{"formula": "the reaction RhO2* → RhO* + O* on Rh(100)", "xc": "rev-vdW-DF2", "Rh-O distance in the transition state (breaking bond) [Å]": 3.11, "magnitude of the transition state's imaginary frequency (rigid slab) [cm-1]": 67, "net Bader charge on the adsorbate in the transition state [e]": -1.20, "zero-point correction to the forward barrier [eV]": -0.03}